Calculated properties

Task: estimate the r2SCAN result for AlB2GaO7Sr (#146) (+3% biaxial strain in the (0001) plane).
Answer: theoretical band gap 4.8 eV

Q: What does r2SCAN give for HfPd5 (#65)?
A: The volume is 16 Å³ per atom.

Task: estimate the PET-MAD-S 1.6 (machine-learned potential) result for MoN2 (#187) (-3% biaxial strain in the (0001) plane) (remark: without LO-TO splitting).
Answer: highest zone-center phonon frequency 1527 cm⁻¹

Task: estimate the LDA+U result for CdMg2Te4Zn (#115).
Answer: elastic Debye temperature 186.3 K

Q: What does PET-OMat-S (machine-learned potential) give for PbCdSSe (P3m1)?
A: The formation energy is -0.6 eV per atom.

Task: estimate the PET-MAD-S 1.6 (machine-learned potential) result for Cu6IrTi (#123).
Answer: bulk modulus 159 GPa

Q: What does r2SCAN give for AsGaIn2PSb (#8)?
A: The volume is 28 Å³ per atom.

Task: estimate the HSE06 result for Mo5Ta (#65) (+2% biaxial strain in the (001) plane) (remark: doubtful).
Answer: energy relative to the unstrained cell 16.52 meV/atom

Q: What does PET-OMat-S (machine-learned potential) give for AsGePZn (#160) (at 2 GPa) (remark: without LO-TO splitting)?
A: The highest zone-center phonon frequency is 368 cm⁻¹.

Q: What does PBEsol give for MgB2Se2S2 (Cm)?
A: The formation energy is -0.5 eV per atom.

Task: estimate the HSE06 result for chalcopyrite CuInTe2.
Answer: theoretical band gap 1.0 eV
Experiment gives it a band gap of 0.95 eV (chalcopyrite, 298 K).

Task: estimate the r2SCAN result for CuGaHf2 (#38).
Answer: density of states within about 0.2 eV of the Fermi level 0.784 states/eV per atom, mean Fermi velocity 3.736 10⁵ m/s, Drude plasma energy (mean over directions) 4.422 eV and resistivity times mean free path, ρλ (mean over directions) 11.07 10⁻¹⁶ Ω m²

Q: What does r2SCAN give for Li2PbPtSr (#107)?
A: The formation energy is -0.5 eV per atom.

Task: estimate the r2SCAN result for AsSbSr2Zn (#11).
Answer: theoretical band gap 0.7 eV

Q: What does r2SCAN give for CoNi4Pd3 (#123)?
A: The net magnetic moment is 0.8 μB per atom.

Task: estimate the r2SCAN result for AgCo4Ta (#216) (remark: doubtful).
Answer: volume 13 Å³ per atom